DFT results

| formula | system | theory | remark | result |
|---|---|---|---|---|
| cleavage of the In–Sb bond by HCl in water for the In(OH)$_2$(H$_2$O)-SbH$_2$ cluster model of InSb | reactants plus 3 explicit H2O, preformed etchant complex conc. 1 M, incoming group attaches to the metal first | r²SCAN-D4/SMD//B3LYP-D4 | this method missed its lab check; the metal has fewer neighbors than in many solids, so may react far more easily than its film; the metal may hold too few waters; ωB97M-V's barriers on metals are below measured ones | Gibbs free energy of activation ΔG‡ at 25 °C for the greatest climb from the reactants or any previously reached minimum 125.5 kJ/mol; log10 of the Eyring rate constant per bond (s⁻¹) at 25 °C and 1 M preassociated etchant -9.2 |
| Pd_6 cluster on monolayer MoS$_2$ | no chemical reaction with the support | r²SCAN+rVV10 | this method missed its lab check | energy of the heaped or upright form less the flat-lying form 0.09 eV |
| hydroxylated monoclinic ZrO$_2$($\bar{1}$11) with 4.5 bridging OH nm⁻² | reaction Ru(tmm)(CO)3 → Ru(tmm)(CO)2* + CO (Ru(tmm)(CO)3 = tricarbonyl(trimethylenemethane)ruthenium) at a full inhibitor layer of aniline (bound by aniline + OH* → C6H6N* + H2O; 2.3 per nm²), less one molecule per cell,, slab cell with a surface area of 1.33 nm² | r²SCAN+rVV10 | not checked against measurements | ΔE$_{rxn}$ (separated reactants → adsorbed products) 0.17 eV; ΔE$_r$ for non-interacting reactants going to non-interacting products 0.10 eV |
| amorphous oxide with a metal composition of In:Ga:Zn = 3:2:1 | H that isn't a hydroxyl's at an O vacancy holding one H (charge 0; with one electron trapped on metals) | HSE06 on r²SCAN geometries | not checked against measurements; a learned potential made the glass; such forms are almost never the stable ones; most sites may ionize in a larger cell | mean ¹H Fermi contact hyperfine coupling across 7 sites 93 MHz; minimum isotropic ¹H HFCC across 7 sites 4 MHz; highest isotropic hyperfine constant a$_{iso}$ of ¹H across 7 sites 287 MHz; 1σ spread in A$_{iso}$(¹H) across 7 sites 94 MHz |
| WZ Al$_{0.75}$Sc$_{0.25}$N (bulk) | ordered alloy with zigzag chains of the rarer cation, stress-free | RPBE on r²SCAN+rVV10 geometries | not checked against measurements | calculated energy gap 3.74 eV |
| α-aluminium oxide | manganese replacing aluminum, ground-state structure at each charge state q | HSE06 hybrid DFT | not checked against measurements | E(0/-1) - E$_{VBM}$ 3.88 eV; d(E$_T$ − E$_V$)/dp, 0/-1 level 26 meV/GPa; pressure derivative of the (0/-1) level depth below the conduction-band minimum 25 meV/GPa |
| InGaZnO$_4$ quenched into the amorphous state at 3 K ps⁻¹ | O atom (bonded to 1 In and 2 Ga; 2.65 Å from the defect) at an O vacancy (charge +2; the missing O was bonded to 2 In and 2 Ga; nearest metals Ga at 2.0 Å, Ga at 2.3 Å, In at 2.5 Å, In at 2.5 Å and Ga at 3.0 Å) | LAK on r²SCAN geometries | such values missed their lab check; a learned potential made the glass | ¹⁷O quadrupolar coupling constant C_Q 5.86 MHz |
| am-Ga$_2$O$_3$ | H atom (neighbours Ga at 1.60 Å (which has 4 O), Ga at 2.13 Å (4 O); nearest O at 2.39 and 2.53 Å) at an O vacancy holding one H (charge -1; as H on metal; the missing O was bonded to 3 Ga; nearest metals Ga at 1.7 Å, Ga at 1.8 Å, Ga at 2.5 Å, Ga at 3.0 Å and Ga at 3.7 Å) | LAK on r²SCAN geometries | such values missed their lab check, which had only other elements; a learned potential made the glass; metals trap two of the electrons, and in HSE06 such forms are almost never as stable as charge +1 | NQCC C_Q for ²H 0.066 MHz; quadrupole asymmetry parameter η 0.25 |
| zinc-blende gallium(III) arsenide | vacancy–oxygen complex (V$_\text{Ga}$–O$_\text{As}$), charge -1, spin 1/2, about Cs symmetry, nucleus: As with 4 Ga at 2.45 to 2.47 Å, 4.16 Å from the atom with the most spin, mean of 2 alike, the higher in isotropic coupling's size of 2 such | r²SCAN on HSE06 geometries | - | Voronoi atomic spin population ρ 0.026 electrons |
| gas-phase reaction Al(CH3)3 + SiH(OSiH3)3 → AlH(CH3)2 + Si(CH3)(OSiH3)3 | second reactant: a molecular model of a hydride; surface modeled: silica | ωB97M-V//ωB97X-D3(BJ) | - | Eckart tunnelling factor κ at 100 °C for the highest TS 1; Eckart tunnelling factor κ at 200 °C for the highest TS 1; Eckart tunnelling factor κ at 300 °C for the highest TS 1; Eckart tunnelling factor κ at 400 °C for the highest TS 1 |
| clean Ru(0001) surface | RuO4 adsorbed on a full inhibitor layer of methanesulfonic acid (bound by MeSO3H → CH3SO3* + ½ H2; 5.7 per nm²), less one molecule per cell,, slab cell with a surface area of 1.57 nm² | optB88-vdW//r²SCAN+rVV10 | not checked against measurements; its electronic state is in doubt | non-dissociative adsorption energy (negative if bound) -2.93 eV |
| sinoite (disilicon dinitride oxide) | phosphorus–fluorine complex (P$_\text{Si}$–F$_\text{O}$), q = 0 | r2SCAN meta-GGA | such values missed their lab check | ΔE$_B$(N 1s) w.r.t. perfect bulk (initial-state approx., 1 atom, 1.7 Å from defect center) 0.28 eV; N 1s binding energy shift from the defect-free crystal in the initial-state approximation, for one atom 1.8 Å from the defect centre (lower value of 2 site types at this distance) 0.07 eV; N 1s BE shift vs. defect-free bulk in the initial-state approximation (single atom 1.8 Å from the defect centre, higher-valued of 2 environments at this distance) 0.28 eV; ΔE$_B$(N 1s) w.r.t. perfect bulk (initial-state approx., 1 atom, 3.8 Å from defect center) 0.01 eV; ΔE$_B$(N 1s) w.r.t. perfect bulk (initial-state approx., 1 atom, 3.9 Å from defect center) 0.03 eV; ΔE$_B$(O 1s) w.r.t. perfect bulk (initial-state approx., 1 atom, 3.9 Å from defect center) -0.18 eV |
| CH$_3$CH(CH$_3$)OH* → CH$_3$CH(CH$_2$)OH* + H* on Rh(111) | - | optB88-vdW//rev-vdW-DF2 | not checked against measurements | reaction energy with each species adsorbed separately 0.08 eV |
| gaseous AlCCl2H3O in the saturated vapor over solid Al3(OMe)3Cl6 | molecular solid, P21/c, 4 f.u. per primitive cell | r²SCAN-D4//rev-vdW-DF2 | the same calculation in rev-vdW-DF2 missed its lab check on differences between like compounds; melting and decomposition are ignored; this method overstates metal-organics' vapor pressures, on average over tenfold | mole fraction at the temperature giving a vapor pressure of 1 Torr 1.5e-15 |
| a-Ga-Zn-O (cation ratio Ga:Zn = 1:1) | Zn atom (bonded to 4 O; to 5 O without the defect; 3.95 Å from the defect) at interstitial H (charge -1; as a hydroxyl; nearest metals Ga at 2.4 Å, Zn at 2.4 Å, Zn at 2.7 Å, Zn at 3.1 Å and Zn at 3.2 Å) | r2SCAN meta-GGA | such values missed their lab check; a learned potential made the glass; metals trap two of the electrons, and in HSE06 such forms are almost never as stable as charge +1; includes a lasting rearrangement of the glass; the sign means little, as η is near 1 | ⁶⁷Zn quadrupole coupling C_Q (eQV_zz/h) 21.6 MHz; quadrupole asymmetry parameter η 0.93 |
| SiCl$_3$CH$_3$* → SiCl$_2$CH$_3$* + Cl* on Ni(111) | - | rev-vdW-DF2 | not checked against measurements | reaction energy with each species adsorbed separately -1.43 eV |
| amorphous oxide with a metal composition of In:Ga:Zn = 1:1:2 | O atom (bonded to 1 Ga and 2 Zn; to 1 In, 1 Ga and 2 Zn without the defect; 2.75 Å from the defect) at an O vacancy holding one H (charge +1; as H on metal; the missing O was bonded to 3 In and 1 Zn; nearest metals Zn at 1.9 Å, In at 2.2 Å, In at 2.3 Å, In at 2.7 Å and Zn at 3.6 Å) | r2SCAN meta-GGA | not checked against measurements; a learned potential made the glass; includes a lasting rearrangement of the glass; without the cell's charged background, about 0.2 eV higher per unit of positive charge; with the core hole its sign may differ | initial-state O 1s core-level binding energy shift relative to the O average in the defect-free film 0.34 eV; initial-state O 1s core-level shift (CLS) from the same atom's binding energy in the pristine structure 0.08 eV |
| the gas-phase dissociative electron attachment e⁻ + Bi(OH)3 → Bi(OH)2⁻ + OH | - | r²SCAN-D4//ωB97X-D3(BJ) | not checked against measurements | 0 K thermochemical limit for the reaction 2.09 eV |
| gas-phase reaction InMe2(dmp) + HF → InMe2F + NMe2Pr | dmp: 3-dimethylaminopropyl | transition-state theory on PBE0-D3(BJ) | not checked against measurements; the barrier from the reactants' complex may be much higher | lg(k′/s⁻¹) at 200 °C and 100 Pa coreactant partial pressure, pseudo-first-order 0.6; lg(k′/s⁻¹) at 300 °C and 100 Pa coreactant partial pressure, pseudo-first-order 0.9; lg(k′/s⁻¹) at 400 °C and 100 Pa coreactant partial pressure, pseudo-first-order 1.2 |
| the gas-phase dissociative ionization e⁻ + OsO2Cl2 → OsO2Cl⁺ + Cl + 2 e⁻ | - | B2GP-PLYP-D3(BJ)//ωB97X-D3(BJ) | not checked against measurements | 0 K thermochemical limit for the reaction 12.22 eV |
| transition state in the aqueous cleavage of the Ge-Si bond of GeH2(SiH3)-SiH3 (a cluster model of SiGe) by HF with acetic acid | 3 further explicit waters, etchant at 1 mol/L, its parts already together, direct path with no adduct; at this point: Ge-F forms, Ge-Si breaks and 4 H transfers | B3LYP-D4/C-PCM | - | d(Ge–Si) for the bond to the leaving group 3.226 Å; imag. freq. (abs. value) 932 cm-1; length of the forming Ge–F bond 1.881 Å; ∠(forming bond, bond to LG) 171 ° |
| C dangling bond (backed by three Si) with added H near the interface of nitrided SiO2 on the polar faces of 4H-SiC | 1.0 Å into the 4H-SiC from interface 2, the C face, (000-1), of 4H-SiC against nitrided SiO2 | r2SCAN meta-GGA | one site in one model; a lower structure may be missing; the same calculation in HSE06 missed its lab check | binding energy (positive if bound) relative to interstitial H 4.9 Å into the 4H-SiC (Fermi level at the VBM of 4H-SiC) 2.95 eV; binding energy (positive if bound) relative to interstitial H 4.9 Å into the 4H-SiC (Fermi level at mid-gap of 4H-SiC) 4.26 eV; binding energy (positive if bound) relative to interstitial H 4.9 Å into the 4H-SiC (Fermi level at the CBM of 4H-SiC) 1.85 eV |
| gas-phase reaction Hf(MeCp)2(CH3)2 + HOSiH2OSiH2OH → Hf(OSiH2OSiH2OH)(MeCp)2(CH3) + CH4 | second reactant: a molecular model of a pair of neighbouring silanols; surface modeled: silica | transition-state theory with Eckart tunneling on ωB97M-V//ωB97X-D3(BJ) | not checked against measurements; a proton relay through the neighboring OH wasn't searched, and can be far lower; overstated, as the saddle lies below the reactants | log10(k$_∞$/cm³ molecule⁻¹ s⁻¹) at 100 °C -17.9; log10(k$_∞$/cm³ molecule⁻¹ s⁻¹) at 200 °C -17.9; log10(k$_∞$/cm³ molecule⁻¹ s⁻¹) at 300 °C -17.9; log10(k$_∞$/cm³ molecule⁻¹ s⁻¹) at 400 °C -17.9 |
| anatase TiO2 with 1 Pb for Ti and 1 O vacancy in 16 formula units | lowest arrangement found, stress-free, space group Pm, the ideal anatase cell's axes a ≤ b | DFT-LDA | the same calculation in r2SCAN+rVV10 missed its lab check | wavenumber of the soft transverse optical phonon polarised along a 257 cm-1; frequency of the soft mode polarized along b 44 cm-1; frequency of the c-polarised soft phonon 312 cm-1; Δε$_{soft}$/ε$_{ion}$ along a 0.24; soft-mode fraction of the ionic dielectric constant along b 0.19; fractional soft-mode contribution to ε$_{ion}$ along c 0.11 |